When CoPt2NiSi4 (Pm, #6) (-3% biaxial strain in the (010) plane) is calculated with rev-vdW-DF2, the computed energy band gap is 0.00 eV.